Calculated properties

The reaction Si-O + H2O → Si-OH + H-O of one molecule with one Si-O bond in densified a-SiO2 (at one 1.63 Å bond picked as typical, with the attacked Si bonded to 4 O, and the leaving O to 2 Si at an angle of 131° to the bond) was studied in rev-vdW-DF2 on r²SCAN+rVV10 geometries (remark: barely checked against measurements; the glass is a bond-switching model; other bonds change too; probably about 0.2 eV too low, to judge by coupled cluster on molecules; includes the molecule's move from another atom, where it may react more easily; the attacked bond doesn't fully break), where its E_TS − E(lowest state of the molecule beside the bond) equals 1.69 eV.
Within harmonic transition-state theory on rev-vdW-DF2, the decomposition of adsorbed cyclo[CCH2CHCHCHCH2CH2CH] to adsorbed cyclo[CCHCH2CH2CHCHCHCH] and adsorbed H on Si-terminated IrSi(011) (cell axes b < a < c) (remark: this method missed its lab check on barriers) is found to have a log10 of the forward rate constant in s⁻¹ at 200 °C of 8.5, a log10 of the forward rate constant in s⁻¹ at 300 °C of 9.4, a log10 of the forward rate constant in s⁻¹ at 400 °C of 10.0 and a log10 of the reverse rate constant in s⁻¹ at 300 °C, per site at unit coverages of 8.8.
The reaction SiH2Cl2(g) → SiH2Cl* + Cl* (dissociative adsorption) at the two atoms of one dimer (bare Ge and bare Ge) on otherwise H-terminated Si(001)-(2×1) (2.36 nm² cell) was studied in transition-state theory on rev-vdW-DF2//r²SCAN+rVV10 (remark: r2SCAN+rVV10 missed its lab check on barriers), where its log10 of the rate coefficient in s⁻¹ for crossing the barrier out of the adsorbed state at 800 °C equals 10.1 and its log10 of the rate coefficient in s⁻¹ for crossing the barrier out of the adsorbed state at 1000 °C equals 10.3.
gaseous SiEt4 (name: tetraethylsilane) was studied in binary-encounter-Bethe (BEB) theory on Hartree-Fock orbitals with an ωB97M-V threshold (remark: not checked against measurements), where its Maxwellian electron-impact ionization rate coefficient at T_e = 2 eV equals 5.9e-16 m³/s, its Maxwellian electron-impact ionization rate coefficient at T_e = 3 eV equals 4.9e-15 m³/s, its Maxwellian electron-impact ionization rate coefficient at T_e = 5 eV equals 3.3e-14 m³/s and its Maxwellian electron-impact ionization rate coefficient at T_e = 10 eV equals 1.8e-13 m³/s.
the gas-phase dissociative ionization e⁻ + PH(tBu) → PH⁺ + tBu + 2 e⁻ was studied in PBE0-D3(BJ)//ωB97X-D3(BJ) (remark: not checked against measurements), where its thermodynamic threshold energy at 0 K equals 12.73 eV.
Within r²SCAN + T-matrix and Boltzmann transport, O-site S in wurtzite beryllium monoxide (neutral, 1e20 defects/cm³, averaged over directions) (remark: this method missed its lab check) is found to have a lattice thermal conductivity κ_L at 300 K in the mass-only approximation for defect scattering of 251 W m-1 K-1 and a lattice thermal conductivity at 300 K with defect scattering from force-constant changes only of 250 W m-1 K-1.
L12 Cu3Au (Pm-3m) ((111) top surface, current along [10-1], single crystal with fully diffuse surfaces) was studied in r²SCAN + a Boltzmann size-effect model (remark: not checked against measurements; its bulk resistivity comes from a calculation that missed its lab check), where its thin-film resistivity at 295 K and 5 nm thickness equals 12.5 micro-ohm cm, its thin-film resistivity at 295 K and 10 nm thickness equals 7.86 micro-ohm cm and its thin-film resistivity at 295 K and 20 nm thickness equals 5.50 micro-ohm cm.
Within r²SCAN+rVV10, h-BN-like AlN with 6.25% Hf and 2.08% compensating vacancies on the cation sublattice, constrained to be planar (stress-free, one quasi-random Al44Hf3N48 cell) (remark: not checked against measurements) is found to have a relative energy (wurtzite phase = 0) of 176.4 meV per formula unit.
A Zn atom (bonded to 5 O; 3.39 Å from the defect) at interstitial H (charge -1; as H on metal; nearest metals In at 1.8 Å, In at 2.8 Å, Ga at 3.0 Å, Zn at 3.2 Å and In at 3.3 Å) in low-density amorphous structure of InGaZnO4 at 5.24 grams per cubic centimetre was studied in LAK on r²SCAN geometries (remark: such values missed their lab check; a learned potential made the glass; usually not the lowest form at this charge; includes a lasting rearrangement of the glass; the sign means little, as η is near 1), where its C_Q(⁶⁷Zn) equals -6.4 MHz.
Within ωB97M-V/SMD//B3LYP-D4 with no outer waters, the aqueous conversion of [TaO(C3H7NO2)(OH)3(H2O)] (distorted octahedral, singlet, ligand bound by 1 carboxyl O, protonated at amine N) to [TaO(C3H6NO2)(OH)2(H2O)] (octahedral, singlet, ligand bound by 1 amine N and 1 carboxyl O) (balanced by liquid water; ligand, in any protonation state: L-alaninate) (remark: not checked against measurements) is found to have a ΔG° at 25 °C of -15.2 kJ/mol.
A metal with a share of the trapped electrons at an O vacancy (charge 0) in amorphous In-Ga-Zn oxide (In:Ga:Zn = 5:1:3) was studied in LAK on r²SCAN geometries (remark: such values missed their lab check; a learned potential made the glass), where its arithmetic mean of the unsigned ⁷¹Ga quadrupole couplings C_Q (eQV_zz/h) at 4 such gallium sites equals 18.3 MHz, its absolute ⁷¹Ga C_Q (lowest of 4 sites where that metal is Ga) equals 14.0 MHz, its magnitude of the strongest ⁷¹Ga NMR quadrupolar coupling C_Q among 4 such Ga sites equals 27.7 MHz and its std. dev. (1σ) of abs(C_Q) for ⁷¹Ga over 4 sites where the atom is Ga equals 6.5 MHz.
the gas-phase formation of SiCl3I and AlClI2 from SiCl4 and AlI3 via ligand exchange was studied in transition-state theory with Eckart tunneling on PBE0-D3(BJ)//ωB97X-D3(BJ) (remark: not checked against measurements), where its decadic logarithm of the reaction rate constant in cm³ per molecule per second at 100 °C in the high-pressure limit equals -24.0, its decadic logarithm of the reaction rate constant in cm³ per molecule per second at 200 °C in the high-pressure limit equals -22.1, its decadic logarithm of the reaction rate constant in cm³ per molecule per second at 300 °C in the high-pressure limit equals -20.9 and its decadic logarithm of the reaction rate constant in cm³ per molecule per second at 400 °C in the high-pressure limit equals -20.0.